DFT results

When the (101̄1) Au surface (12.1-Å-thick slab) is calculated with HSE06, the DOS near EF (about ±0.2 eV) is 0.238 states/eV per atom.

We ran GAM on NbNi₂Sn [Fm3̄m] and found that its DOS near EF (about ±0.2 eV) is 0.635 states/eV per atom and its average electron speed at the Fermi level is 3.752 10⁵ m/s.

We ran PBEsol on the (001) BaIrIn₂ surface [Cmcm] (8.1-Å-thick slab) and found that its DOS near EF (about ±0.2 eV) is 0.610 states/eV per atom.

We ran HSE06 on a (100) surface slab of BaAu₃Ge (thickness ≈ 12 Å, indices referred to the ordered cell, Zn substituted for the outermost Au) and found that its DOS near EF (about ±0.2 eV) is 0.298 states/eV per atom.